Calculated properties

## c-Si, H at an interstitial site neighboring O at an interstitial site, charge 0, spin 1/2, about Cs symmetry, nucleus: Si with 4 Si at 2.34 to 2.36 Å, 5.67 Å from the atom with the most spin
DD-PBE0 on HSE06 geometries results
remark: this charge is never the stable one; probably depends on the cell's size
site spin magnetisation (Voronoi-cell integration): 0.006 electrons

## amorphous InGaZnO4 (a-InGaZnO4), Zn atom (bonded to 5 O; 1.93 Å from the defect) at an O vacancy (charge +2; the missing O was bonded to 1 Ga and 2 Zn; nearest metals Zn at 1.9 Å, Ga at 2.1 Å, Zn at 2.6 Å, Zn at 2.8 Å and Zn at 3.3 Å)
r²SCAN results
remark: such values missed their lab check; a learned potential made the glass
⁶⁷Zn NQCC (C_Q): 18.9 MHz
asymmetry η_Q of the quadrupole coupling tensor: 0.81

## HfZrO4 (Pc), Sb on Hf's site, an ordered alloy, in its lowest form at each charge
HSE results
remark: not checked against measurements
lowest principal value of the elastic dipole tensor for q = -1, E_F = E_VBM (positive = expansive): 10.9 eV
middle of the three eigenvalues of the elastic dipole P, charge state q = -1, Fermi level pinned at the VBM, P > 0 for expansion: 12.1 eV
elastic dipole tensor, max. principal value (q = -1, E_F at VBM, > 0 for expansion): 16.0 eV

## bixbyite In2O3, Cu on the In site, In site with 6 O ligands, mean bond length 2.18 Å, net spin moment 2 μB when the charge is 0 and 1 μB when it is -1, metastable geometry at charge -1
DD-r²SCAN results
remark: the host also self-traps holes; from an extrapolated curve; such barriers missed their lab check, and real ones can be far lower
classical barrier to hole trapping by the defect in charge state -1, from configuration-coordinate curves: 0.50 eV

## B2 YAu, r2SCAN-optimized geometry
GGA-PBEsol results
resistivity–mean free path product, constant-λ approximation: 12.3 ×10⁻¹⁶ Ω m²

## (CH3)3CN on Si-terminated tetragonal MoSi2(112)
RPBE//rev-vdW-DF2 results
remark: the same calculation in rev-vdW-DF2 missed its lab check
ΔE_f (vs. CH4(g), NH3(g), H2(g)): 3.59 eV

## amorphous oxide with a metal composition of In:Ga:Zn = 1:2:1, Zn atom (bonded to 4 O; 3.58 Å from the defect) at interstitial H (charge -1; as a hydroxyl; nearest metals Ga at 2.5 Å, Ga at 2.6 Å, Ga at 2.6 Å, In at 2.7 Å and Ga at 3.4 Å)
LAK on r²SCAN geometries results
remark: such values missed their lab check; a learned potential made the glass; metals trap two of the electrons, and in HSE06 such forms are almost never as stable as charge +1; includes a lasting rearrangement of the glass
⁶⁷Zn NQCC (C_Q): 18.3 MHz

## dissociation of adsorbed H2 into 2 adsorbed H atoms on Ru(0001)
RPBE//rev-vdW-DF2 results
remark: not checked against measurements
ΔE_rxn (species adsorbed separately): -0.66 eV